Calculated properties

amorphous In-Ga-Zn-O (In:Ga:Zn = 1:1:2), O atom (bonded to 1 In, 1 Ga and 1 Zn; 2.65 Å from the defect) at an O vacancy (charge +2; the missing O was bonded to 2 In and 2 Zn; nearest metals Zn at 2.0 Å, In at 2.4 Å, In at 2.4 Å, Zn at 3.0 Å and Ga at 3.4 Å); LAK on r²SCAN geometries (remark: such values missed their lab check; a learned potential made the glass; includes a lasting rearrangement of the glass); quadrupole coupling C_Q of ¹⁷O: 4.56 MHz
F loss from SiF3N(CH3)2* to give SiF2N(CH3)2* and F* on the Si-terminated (10-11) facet of hexagonal-phase MoSi2; RPBE//rev-vdW-DF2; energy of the transition state relative to the gas-phase reactant: 1.72 eV
2H-tungsten disulphide, vacancy–vacancy complex (Vac_S–Vac_S), 2H polytype, experimental lattice constants, charge state 0; DFT-r2SCAN (remark: the vacancy's electrons may be shared out unevenly); Bader charge of W (mean over 3 atoms 1.6 Å from the defect's centre): 0.96 e; Bader charge of S (mean over 12 atoms 3.4 Å from the defect's centre): -0.68 e; Bader charge of S (one atom 4.9 Å from the defect's centre): -0.68 e
bare Ru(0001), C atom (bonded to H and 2 C, and to Ru of the surface) of intact adsorbed hexafluoroacetylacetone (enol), coverage 0.99 per nm²; r²SCAN on r²SCAN+rVV10 geometries; Bader charge of C (ground state): -0.15 e; Bader charge of C (with the core hole, counting its charge): -1.16 e; adsorbate's gain of Bader electrons with the core hole (which overstates the charge transfer): 0.85
reaction Mo((CH3)3CN)* → Mo(CH3C(CH2)(CH3)N)* + H* on Si-terminated Mo3Si(110); harmonic transition-state theory on optB88-vdW//rev-vdW-DF2 (remark: the same calculation in rev-vdW-DF2 missed its lab check on barriers; the barrier may be too low, as DFT didn't follow the whole path); log10 of the forward rate constant in s⁻¹ (200 °C): 4.8; log10 of the forward rate constant in s⁻¹ (300 °C): 6.2; log10 of the forward rate constant in s⁻¹ (400 °C): 7.2; log10 of the backward rate constant in s⁻¹ (300 °C, per site at unit coverages): 12.0
hafnium mononitride (HfN) (space group Fm-3m), F hopping between interstitial positions, in 1 bar HF + 1 bar H2, dilute limit assumed, compound phases excluded; r²SCAN+rVV10 + harmonic transition-state theory on rescaled r²SCAN geometries and vibrations (remark: not checked against measurements); log10 of the permeability in atoms/(m s) (100 °C): -46.0; log10 of the permeability in atoms/(m s) (400 °C): -17.7; log10 of the permeability in atoms/(m s) (800 °C): -4.5
breaking of the germanium–silicon bond of Ge(OSiH3)(SiH3)2-SiH3, a cluster mimicking SiGe covered by its native oxide, by the HF2⁻ ion in water, associative pathway, 3 additional explicit waters, etchant concentration 1 mol/L; ωB97M-V/SMD//B3LYP-D4 (remark: this method missed its lab check; ωB97M-V's barriers for Ge and SiGe are far above those from measured etch rates); Gibbs energy barrier at 25 °C (largest rise from the reactants or any minimum reached first): 145.5 kJ/mol; log10 of the Eyring rate per bond in s⁻¹ (25 °C, 1 mol/L of etchant): -12.7; log10 of the second-order Eyring rate constant per bond in L mol⁻¹ s⁻¹ (25 °C, dilute limit): -12.7
the gas-phase reaction AuBr → Au + Br; ωB97M-V//PBE0-D3(BJ) (remark: not checked against measurements); bond dissociation enthalpy at 298 K: 248.1 kJ/mol; Gibbs energy of reaction at 298 K and 1 bar: 220 kJ/mol; Gibbs energy of reaction at 500 K and 1 bar: 202 kJ/mol; Gibbs energy of reaction at 700 K and 1 bar: 182 kJ/mol
Si(001)-(2×1)-H surface with SB steps (unrebonded), reaction GeH2(g) + H* → GeH3* (insertion in a surface bond) at a surface Si atom at a step's edge, 4.73 nm² supercell; ωB97M-V//r²SCAN+rVV10 (remark: not checked against measurements); activation barrier (from the adsorbed state): 0.35 eV; transition-state energy (relative to the separated reactants): -0.41 eV; reverse barrier: 1.48 eV
carbon (C) (space group Fd-3m), B interstitial (B_i), lowest-energy structure on the migration pathway; DFT-HSE06 (remark: a rival form or path lies close; the same calculation in r2SCAN missed its lab check); relaxation volume (charge +1, Fermi level at the valence band top): 11.0 Å³; relaxation volume (charge +1, Fermi level at the conduction band bottom): 11.9 Å³
baddeleyite (zirconium dioxide), substitutional As impurity at the O site (As_O), charge 0, spin 1/2, on the O site with 3 Zr at a mean 2.09 Å, about C1 symmetry, nucleus: Zr with 6 O at 2.03 to 2.27 Å and 1 As at 2.83 Å, 2.83 Å from the atom with the most spin; PBEsol on HSE06 geometries (remark: this charge is never the stable one; the isotropic part is numerically unsure by about 3 MHz; the isotropic part lacks core polarization); isotropic ⁹¹Zr hyperfine coupling a: -13.8 MHz
an isolated pair of neutral Sc and Rh atoms, lowest electronic state found, classical scattering by the repulsive part of the potential, by centre-of-mass energy; scalar-relativistic r²SCAN (remark: not checked against measurements); momentum-transfer cross section (at 100 eV): 3.65 Å²; momentum-transfer cross section (at 300 eV): 2.37 Å²; momentum-transfer cross section (at 1000 eV): 1.34 Å²; momentum-transfer cross section (at 3000 eV): 0.679 Å²
non-crystalline In-Zn oxide of metal composition In:Zn = 1:5, Zn atom (bonded to 4 O; 3.57 Å from the defect) at an O vacancy holding one H (charge +1; as H on metal; the missing O was bonded to 3 In; nearest metals In at 2.1 Å, In at 2.2 Å, In at 2.9 Å, In at 3.5 Å and Zn at 3.6 Å); HSE06 on r²SCAN geometries (remark: such values missed their lab check; a learned potential made the glass); quadrupole coupling C_Q of ⁶⁷Zn: 15.9 MHz
polar orthorhombic hafnia (space group Pca2_1), H interstitial (H_i), charge 0, spin 1/2, about C1 symmetry, nucleus: Hf with 7 O at 2.08 to 2.25 Å and 1 H at 2.54 Å, 2.54 Å from the atom with the most spin; DFT-HSE06 (remark: hardly checked against measurements for such a metal; this charge is never the stable one; the electron may be partly the host's own; the orbital term is left out, and may be large; the isotropic part lacks core polarization); principal ¹⁷⁷Hf hyperfine value (smallest in size): 1.41 MHz; principal ¹⁷⁷Hf hyperfine value (middle in size): 2.62 MHz; principal ¹⁷⁷Hf hyperfine value (largest in size): 30.8 MHz
acac-release step BHOC(CH3)(CHC(CH3)(O))* ⟶ acac* + BH* at the Rh(111) surface, acac: acetylacetonate; harmonic transition-state theory on optB88-vdW//rev-vdW-DF2 (remark: the same calculation in rev-vdW-DF2 missed its lab check on barriers); log10 of the forward rate constant in s⁻¹ (200 °C): 0.8; log10 of the forward rate constant in s⁻¹ (300 °C): 3.0; log10 of the forward rate constant in s⁻¹ (400 °C): 4.6; log10 of the backward rate constant in s⁻¹ (300 °C, per site at unit coverages): 7.4
the gas-phase dissociative electron attachment e⁻ + SiH3(OH) → SiH2(OH) + H⁻; r²SCAN-D4//ωB97X-D3(BJ) (remark: not checked against measurements); thermochemical threshold energy at 0 K: 3.05 eV